DFT results

| Formula | Symmetry | Functional | Remark | ScIn2Te4–ScIn2S4 mixing energy (R-3m endmembers as reference) [meV atom⁻¹] |
|---|---|---|---|---|
| Sc2In4Te5S3 | No. 6 | GAM | doubtful: it includes the strain energy of another functional's geometry | 25.35 |